- substitutional Nb on the Ti site in amorphous Ru50Ti50, sample mean, one value per site: RPBE on r2SCAN geometries (remark: the same calculation in r2SCAN missed its lab check; a learned potential made the glass; only 1 site gave a value; sites were chosen for an easy hop of the host's atom) activation energy of the vacancy hop relative to that of Ti itself (difference in barriers minus vacancy binding) 0.17 eV